Simulation summary

[DFT-HSE06] Ga3Al2BAs6 [P3m1], Ge atom occupying an Al lattice site (Ge(Al)) (site 1 of 2), 1 of 6 replaced: calculated widest gap near the Fermi level = 0.718 eV, calculated gap between filled and empty levels = 0.000 eV
[DFT-r2SCAN] CaIrP(001) slab [P2_13], 6.1 Å thick film: surface energy = 1.45 J/m2
[DFT-PBEsol] YPt5Al2 [I4/mmm]: density of states within about 0.2 eV of the Fermi level = 0.213 states/eV per atom, shear modulus (Hill average) = 77.74 GPa, Young's modulus (Hill average) = 206.0 GPa, elastic constant C11 = 280.6 GPa, elastic constant C12 = 153.0 GPa, elastic constant C13 = 158.5 GPa
[HSE12s] Ca2LaRuO6 [Pc] (remark: not the ground state): calculated widest gap near the Fermi level = 2.974 eV, calculated gap between filled and empty levels = 2.974 eV, largest spin moment on one atom = 1.981 μB
[rVV10] ordered MoS0.5SeTe0.5 [Cm]: lowest optical phonon at the zone centre (negative if imaginary) = 22.46 cm⁻¹
[r2SCAN+SOC] TiPtCuAl [F-43m], neutral H interstitial, 32-atom cell: density of states within about 0.4 eV of the Fermi level = 0.310 states/eV per atom
[HSEsol] rhombohedral MoB2, Se atom occupying a B lattice site (Se(B)) (site 1 of 2), 1 of 16 replaced: density of states within about 0.4 eV of the Fermi level = 0.198 states/eV per atom
[DFT-r2SCAN] Sc5In2Al [I4/mmm], neutral interstitial Sc (Sc(i)), 32-atom supercell, elemental reference states: formation energy = 1.83 eV
[DFT-PBEsol] ScZr4N4 [I4/m], O atom occupying a N lattice site (O(N)), 1 of 16 replaced: density of states within about 0.4 eV of the Fermi level = 0.373 states/eV per atom
[DFT-HSE06] ZrSnO4(100) slab [I-4m2], 7.9 Å thick film: calculated band gap = 4.42 eV
[DFT-PBEsol] Co5NiGa6 [Cmmm], (010) surface, 6.0 Å film: surface energy = 1.65 J/m2
[DFT-PBEsol] TiAuZn2(110) slab [Fm-3m], 6.6 Å thick film: density of states within about 0.2 eV of the Fermi level = 0.757 states/eV per atom
[SevenNet-0 (machine-learned potential)] YAlO3 [Pnma]: formation energy = -3.35 eV/atom; vs experimental value: formation enthalpy = -1813.4 kJ/mol, or -3.7589 eV/atom (perovskite, 298 K)
[DFT-HSE06] monoclinic NbTe2, Na atom occupying a Nb lattice site (Na(Nb)) (site 2 of 2), 1 of 9 replaced: substitution energy = 2.12 eV
[DFT-r2SCAN] V4W5(001) slab [C2/m], 6.5 Å thick film: work function = 3.53 eV
[DFT-HSE06] La5Ag2Sb [I4/mcm]: density of states within about 0.4 eV of the Fermi level = 0.955 states/eV per atom
[HISS] GdSi(010) slab [Pnma], 5.8 Å thick film: work function = 3.45 eV
[r2SCAN+rVV10] RhGe4(10-10) slab [P3_121], 3.6 Å thick film: density of states within about 0.2 eV of the Fermi level = 0.394 states/eV per atom
[MS-PBEl] V4GaPb [P4/mmm]: calculated band gap = 0.00 eV
[optB88-vdW] SnPSe3 [P2_1/c], S atom occupying a Se lattice site (S(Se)) (site 2 of 3), 1 of 24 replaced (remark: doubtful: it includes the strain energy of another functional's geometry): substitution energy = -0.40 eV
[DFT (LDA)] YCuSi(11-20) slab [P6_3/mmc], 4.1 Å thick film (remark: doubtful: it includes the strain energy of another functional's geometry): surface energy = 1.70 J/m2
[DFT-r2SCAN] hexagonal Mn3Sn [P6_3/mmc], Ge atom occupying a Sn lattice site (Ge(Sn)), 1 of 6 replaced: lattice constant a = 5.715 Å, lattice constant c = 4.581 Å, mean distance from the doped site to its 12 nearest neighbours = 2.803 Å, change in volume per atom = -2.211 %
[DFT-r2SCAN] BaPtP2 [P2/m], Ni substituting for Pt, 1 in 8: lattice constant a = 4.556 Å, lattice constant b = 3.900 Å, lattice constant c = 5.278 Å, mean distance from the doped site to its 4 nearest neighbours = 2.279 Å, change in volume per atom = -1.234 %
[r2SCAN+rVV10] In3AsS3(010) slab [Cm], 6.1 Å thick film: surface energy = 0.60 J/m2